DFT results

[DFT (r2SCAN)] ScNpZrO6 (space group P4_2nm): shortest Zr–O distance = 2.06 Å, shortest Sc–O distance = 2.09 Å, shortest Np–O distance = 2.13 Å
[DFT (r2SCAN)] Ca8Ru3N8 (space group C2/m): shortest Ru–N distance = 1.81 Å, shortest Ca–N distance = 2.39 Å
[r2SCAN+rVV10] Rb2Sb3 (space group Fmmm): nearest-neighbour Sb–Sb distance = 2.79 Å, shortest Rb–Sb distance = 3.83 Å
[DFT (r2SCAN)] Hf2NbGa (space group P4/mmm): shortest Hf–Ga distance = 2.92 Å, shortest Hf–Nb distance = 2.92 Å